Computed values

1. bare Ta(110), surface Ta atom (bonded to H and 10 Ta, and to C and O of the adsorbate; 0.1 Å above the adsorbate-free surface's top heavy atom) beside reacted AlMe2(OiPr) (split into C5H12AlO (on Ta) and H (on Ta)), coverage 0.81 per nm²: RPBE ΔSCF on r²SCAN+rVV10 geometries (remark: its lab check passed, but had no case like this; other products may be lower) core-level Ta 4f7/2 binding energy (from the Fermi level, calibrated to one measured line) 22.30 eV, core-level Ta 4f7/2 binding-energy shift (relative to the substrate's own line) 0.73 eV
2. hydroxylated monoclinic HfO2(-111) surface (2.3 terminal OH/nm², 2.3 bridging OH/nm²), Ta atom (in C6H19N3OTa; bonded to O and 3 N, and to 2 O of the surface) of the adsorbed product of the step O-Ta(NMe2)4* + H2O → O-Ta(NMe2)3(OH)* + HNMe2 (earlier: Ta(NMe2)5 binds at O-H and loses NMe2 as HNMe2), areal coverage of 0.76 per square nanometer: PBEsol ΔSCF on r²SCAN+rVV10 geometries (remark: its lab check passed, but had no case like this; its calibration, in a metal, may not carry over; the product may have lower forms; less sure for a transition metal in a compound) core-level Ta 4f7/2 binding energy (from the vacuum level of the adsorbate-free surface, calibrated to one measured line) 30.07 eV